Compound	System	Theory	∫(ρ↑ − ρ↓) dV over the atom's Voronoi cell [electrons]
Si	pair made of Mn in an interstitial position and substitutional B, charge 0, spin 2, about Cs symmetry, nucleus: Si with 4 Si at 2.35 to 2.36 Å, 4.8 Å from the atom with the most spin, mean of 2 alike	r²SCAN on HSE06 geometries	0.020